DFT results

| Formula | Symmetry | Method | n(B 2p) per atom summed over filled states | Mean energy of the filled boron 2p states measured from the valence band edge [eV] | n(O 2p) per atom summed over filled states | Mean energy of the filled oxygen 2p states measured from the valence band edge [eV] | n(F 2p) per atom summed over filled states | Mean energy of the filled fluorine 2p states measured from the valence band edge [eV] |
|---|---|---|---|---|---|---|---|---|
| BaIn(BO₃)F₂ | P6₃/m | r2SCAN meta-GGA | 1.0 | -3.59 | 5.0 | -2.04 | 5.7 | -2.55 |